Formula	Space group	Method	Energy of formation [eV/atom]
Nb4NiP	I422	r2SCAN+rVV10	-0.61
Cs2O6SbTa	P21/m	DFT-r2SCAN	-2.23